Computed values

ωB97M-V//ωB97X-D3(BJ) run on gas-phase dissociative electron attachment e⁻ + PtMe3 → PtMe2 + CH3⁻ (remark: not checked against measurements) finished: thermochemical threshold energy at 0 K = 1.25 eV
HSE06 on r2SCAN geometries run on amorphous oxide with a metal composition of In:Ga:Zn = 1:3:2, Ga atom (with a share of the trapped electrons; neighbours O at 1.85, 1.89 and 1.92 Å; nearest metal Ga at 2.51 Å; 1.54 Å from the defect) at an O vacancy (charge 0; the missing O was bonded to 1 In and 2 Ga; nearest metals Ga at 1.5 Å, Ga at 1.6 Å, In at 2.7 Å, Zn at 3.3 Å and In at 3.5 Å) (remark: such values missed their lab check; a learned potential made the glass) finished: quadrupole coupling C_Q of ⁷¹Ga = 23.9 MHz, field-gradient asymmetry η = 0.78
r2SCAN+rVV10 run on α-cristobalite SiO2(101) with 4.9 F per nm², etch step (*O)2SiF2 + F(g) → (*O)SiF3 + *O• (F• breaking the Si-O back bond, from the Si side; once the site has reacted with 1 HF), 1.63 nm² cell finished: length of the new Si-F bond in the product = 1.57 Å
LC-ωPBE-D3(BJ)/SMD//B3LYP-D4 run on the aqueous cleavage of the Hf-O bond of Hf(OH)3-OSi(OH)3 (a cluster model of a silicate of Hf) by HF with H3O⁺, 3 further explicit waters, etchant at 1 mol/L, its parts already together, a path on which the metal first binds the new group (remark: this method missed its lab check; includes the metal's uptake of water; the metal may hold too few waters; forms with a further bridge, which can be much lower, were left out) finished: Gibbs energy of the reactant complex relative to the separated reactants (25 °C) = -85.0 kJ/mol, Gibbs energy of the first transition state relative to the separated reactants (Hf-F forms, 25 °C) = -52.3 kJ/mol, Gibbs energy of the first intermediate relative to the separated reactants (with the bond whole and a new group other than water on the metal, 25 °C) = -127.0 kJ/mol, Gibbs energy of the second transition state relative to the separated reactants (H transfer, 25 °C) = -84.9 kJ/mol, Gibbs energy of the second intermediate relative to the separated reactants (with the bond whole and a new group other than water on the metal, 25 °C) = -88.6 kJ/mol, Gibbs energy of the third transition state relative to the separated reactants (Hf-O breaks, 25 °C) = -61.4 kJ/mol
RPBE//rev-vdW-DF2 run on CH3 surface species on a NbSi2(10-12) slab with silicon termination (remark: the same calculation in rev-vdW-DF2 missed its lab check) finished: adsorption energy (negative if bound) = -2.03 eV, formation energy (against CH4(g) and H2(g)) = 0.34 eV
LC-ωPBE-D3(BJ)/SMD//B3LYP-D4 run on cleavage of the Ge–H bond in the germanium cluster model GeH(GeH3)2–H by HF in aqueous solution, no further explicit waters, etchant at 1 mol/L, direct path with no adduct (remark: this method missed its lab check; the change with temperature is unreliable; ωB97M-V's barriers for Ge and SiGe are far above those from measured etch rates) finished: log10 of the Eyring rate per bond in s⁻¹ (80 °C, 1 mol/L of etchant) = -14.1
rev-vdW-DF2 run on CH3C(CH2)C(CH3)CH3/Ru(10-15) (remark: this method missed its lab check) finished: formation energy (against CH4(g) and H2(g)) = 2.60 eV
DD-PBE0 on HSE06 geometries run on β-gallium oxide in C2/m, #12, H(i)-Vac(Ga) complex, charge -1, spin 1/2, on the Ga site with 4 O at a mean 1.84 Å, about Cs symmetry, nucleus: O with 4 Ga at 1.87 to 2.09 Å, 2.74 Å from the atom with the most spin, mean of 2 alike finished: isotropic ¹⁷O hyperfine coupling a = -4.42 MHz, axial ¹⁷O hyperfine coupling b (A∥ = a + 2b) = -4.66 MHz, quadrupole coupling eQVzz/h of ¹⁷O = -2.32 MHz, net spin on the atom (in its Voronoi cell) = 0.024 electrons
r2SCAN run on B-tantalum pentoxide in C2/c, #15, Ba(Ta) (remark: this charge state isn't settled) finished: Bader charge of the Ba atom (defect charge +1) = 1.63 e, Bader charge of the Ba atom (defect charge 0) = 1.62 e, Bader charge of the Ba atom (defect charge -3) = 1.59 e
r2SCAN+rVV10 run on otherwise Br-covered Si(001)-2×1, reaction PH3(g) → PH2* + H* (dissociative adsorption) at the two atoms of one dimer (bare Si and bare Si), 2.36 nm² cell (remark: this method missed its lab check on barriers) finished: activation barrier (from the adsorbed state) = 0.65 eV, transition-state energy (relative to the separated reactants) = -0.81 eV, reverse barrier = 1.68 eV
transition-state theory on r2SCAN+rVV10 run on clean Cu(111), MoCl5 adsorbed on a full inhibitor layer of ethanol (bound by EtOH → C2H5O* + ½ H2; 4.7 per nm²), less one molecule per cell,, 1.48 nm² supercell (remark: not checked against measurements; the inhibitors move aside, over an unknown barrier; with estimated vibrations) finished: Arrhenius activation energy of molecular desorption (400 °C) = 3.81 eV, log10 of the prefactor of molecular desorption in s⁻¹ (400 °C) = 17.7, log10 of the rate constant of molecular desorption in s⁻¹ (250 °C) = -19.1, log10 of the rate constant of molecular desorption in s⁻¹ (400 °C) = -10.9, log10 of the rate constant of molecular desorption in s⁻¹ (550 °C) = -5.7
LDA on r2SCAN+rVV10 geometries run on 180° ferroelectric domain wall parallel to (010) in the polar orthorhombic (Pca2_1) phase of Hf0.500Zr0.500O2, tetragonal distortion pattern preserved across the wall, polar layers aligned, single random configuration of 216 sites (remark: not checked against measurements) finished: wall energy = 405 mJ/m², mean barrier for the wall to move one step, held flat (with oxygen staying in its cation tetrahedron) = 31 mJ/m²